DFT results

HfZrO4 [Pc], Ag on Hf's site, polar orthorhombic phase, Hf and Zr in alternate (001) planes, charge -1, atom: Ag with 6 O at 2.02 to 2.58 Å, part of the defect by r2SCAN ΔSCF (remark: such values missed their lab check, which had only other elements) -> initial-state part of the Ag 3d shift (relative to Ag on Hf's site at charge -3) 5.31 eV